{"formula": "fluorinated monoclinic ZrO2(-111), with 18.0 F per nm²", "case": "reaction Zr* + PEt3(g) → Zr(PEt3)* at a top Zr atom (originally bonded to 6 F; already out on the surface, 6.4 Å from its lattice site), in a rebuilt form of the surface, 1.33 nm² cell", "xc": "HSE06-D3(BJ)//r2SCAN+rVV10", "remark": "not checked against measurements; a state may be metastable; the surface has many rebuilt forms, and lower ones may exist; the surface is metastable, as it has a lower form", "ligand uptake energy (negative = exothermic) [eV]": -2.02}